trigonal Ge$_3$Si (P3m1) was studied in GFN1-xTB (tight binding), where its volume equals 23.7 Å³/atom.